Computed values

crystal & method & remark & low-frequency dielectric constant \\
\hline
a-Si-Zr-Ba-O-N (cation ratio Si:Zr:Ba = 66:22:12, N/(N+O) = 0.66) & DFT (r2SCAN) & a learned potential made the glass & 12.8 \\